crystal  case  functional  remark  E_seg relative to an interstitial site in bulk Mo (negative if bound) [eV]
H at the Σ3 (111)[1-10] symmetric tilt grain boundary in bcc Mo  most stable interstitial site, one solute atom per 0.69 nm²  DFT (r2SCAN)  this method missed its lab check  -0.94